First-principles data

Crystal, Symmetry, Method, Remark, Magnetization M [μB per atom]
YAu3O3, "P2_1/m, #11", r2SCAN, the magnetic order is undecided, 0.00
AuInHfO5, P4212, r2SCAN, -, 0.00
GeSe, "R-3m, #166", r2SCAN+rVV10, -, 0.00
Sc2B, "P-6m2, #187", r2SCAN, the magnetic order is undecided, 0.29
MnFeV2O6, P1, r2SCAN+U, -, 0.00
GeSb2Se6, "P2_1/m, #11", r2SCAN+rVV10, -, 0.00
Cu2GeSb2S6, "Cm, #8", r2SCAN+rVV10, -, 0.00
TiMoPt2, "Pmma, #51", r2SCAN, -, 0.00
α-quartz-type FePO4, P3121, r2SCAN+U, -, 0.00
Sr2LaO3, "P-6m2, #187", r2SCAN, -, 0.00
Y2Cu5Bi, "Imm2, #44", r2SCAN, -, 0.00
SrCdFe2O6, R32, r2SCAN, -, 0.00
PdZrF8, "Pmn2_1, #31", r2SCAN+rVV10, -, 0.00
Co3Rh5, "R-3m, #166", r2SCAN, -, 0.37
Ti4VMoC3N3, "P6_3/mmc, #194", r2SCAN, -, 0.00
SrSnC, "P6_3/mmc, #194", r2SCAN, -, 0.00